2H-tungsten(IV) sulfide (P63/mmc, hexagonal), rhodium on the tungsten site (Rh_W), substitution level 1/8 by r2SCAN+D3(BJ) -> ΔE_sub 3.99 eV